r2SCAN+rVV10 gives NiB (P63/mmc) a density of states within about 0.2 eV of the Fermi energy of 0.532 states/eV per atom and an average band velocity magnitude at E_F of 4.059 10⁵ m/s.

LDA (VWN) predicts that Bi4Te4SeS (P2/m) (remark: doubtful: the gap is so narrow that the bands may be inverted) has a harmonic mean of the directional hole effective masses of 0.136 m₀.

GGA-PBEsol predicts that Li2YLuSeS3 (Pm) has a harmonic mean of the directional hole effective masses of 0.828 m₀, an isotropic shear modulus μ (Hill approximation) of 32.22 GPa, a Hill Young's modulus E_H of 79.92 GPa, a ν_H of 0.240 and a v_L (polycrystal) of 4.457 km/s.

rVV10 predicts that GaSbSe (Pm) has an atomic volume of 30.3 Å³/atom.

PET-OMat-S (machine-learned potential) gives TaV2Ge6 (C222) a lowest Γ-point phonon frequency excluding acoustic modes (imaginary reported as negative) of 101.6 cm^-1.

GGA-PBEsol predicts that BaSrPdAg (F-43m) has an electrical resistivity at 300 K of 27.3 μΩ cm.

MACE-MPA-0 (machine-learned potential) predicts that LuH2S2Cl (P2_1/m) (remark: doubtful: it relaxed to a cell whose proportions differ from the given one's by over 8%; without LO-TO splitting) has an ω_max(Γ) of 2533 cm^-1.

HSE gives In6PSb5 (C222) (at 1 GPa) an atomic volume of 32.7 Å³/atom.

HSE predicts that Zr3SiO (Cmcm) has a density of states within about 0.2 eV of the Fermi energy of 0.260 states/eV per atom.

HSE predicts that YCuAl (P-62m) (remark: doubtful: it includes the strain energy of another functional's geometry) has a heat of formation of -0.50 eV/atom.

r²SCAN gives Ta2NbAsP2 (Amm2) a unit-cell edge length a of 3.356 Å, a cell parameter along the b axis of 10.08 Å, a c of 5.813 Å, a volumetric mass density of 9.993 g/cm^3 and an average nearest-neighbor distance of 2.552 Å.

r2SCAN+rVV10 predicts that KAgZrF6 (P312) has an atomic volume of 17.7 Å³/atom.

MACE-MPA-0 (machine-learned potential) predicts that GeBiO2I (I4mm) has a lowest Γ-point phonon frequency excluding acoustic modes (imaginary reported as negative) of -88.81 cm^-1.

r²SCAN gives ordered CsSbS0.5Te1.5 (P1) a computed direct gap E_g,dir of 1.806 eV.

r²SCAN gives ZrInSn (Cmcm) a density of states within about 0.2 eV of the Fermi energy of 0.480 states/eV per atom.

GGA-PBEsol gives ordered Si0.75Ge0.25N (Pm) a heat of formation of -0.71 eV/atom.